First-principles data

Crystal, System, Functional, Remark, Standard free energy change ΔG° at 25 °C [kJ mol⁻¹]
"aqueous conversion of [Co(C3H4N2)3(H2O)3]²⁺ (octahedral, quartet, ligand bound by 3 ring N, protonated at ring N ×3) to [Co(C3H4N2)3(H2O)3]²⁺ (octahedral, doublet, ligand bound by 3 ring N, protonated at ring N ×3)", "ligand, in any protonation state: imidazole", r²SCAN-D4/SMD//B3LYP-D4 with no outer waters, not checked against measurements, 9.2
"aqueous conversion of [Hg(NH2OH)(OH)(H2O)2]⁺ (distorted seesaw, singlet, ligand bound by 1 amine N, protonated at O on N) to [Hg(NH2OH)(OH)(H2O)]⁺ (T-shaped, singlet, ligand bound by 1 amine N, protonated at O on N)", "balanced by liquid water; ligand, in any protonation state: hydroxylamine", r²SCAN-D4/SMD//B3LYP-D4 with no outer waters, not checked against measurements, -2.5